First-principles data

According to DFT (PBEsol), BaBiO₃ in Pm-3m (starting from the Pm-3m structure) has an E_f of -1.89 eV atom⁻¹. At the DFT (PBE) level, Ta₃NbO₁₀ in P4mm shows an E_f of -2.71 eV atom⁻¹. At the DFT (PBE) level, GeSi3O8 in C2 shows an E_f of -2.49 eV atom⁻¹. At the PET-OMat-S (machine-learned potential) level, InGaNAs in R3m shows an E_f of -0.10 eV atom⁻¹. At the PBE+D3(BJ) level, CuSb2GaSe5 in P3m1 shows an E_f of -0.26 eV atom⁻¹. At the DFT (PBE) level, ScBiAlInO₆ in R3 shows an E_f of -2.18 eV atom⁻¹. According to PET-MAD-S 1.6 (machine-learned potential), CdHg₂Zn₂S₅ in Imm2 has an E_f of -0.65 eV atom⁻¹. According to SevenNet-0 (machine-learned potential), LiNi₃Cu₃Sn in Amm2 has an E_f of -0.06 eV atom⁻¹.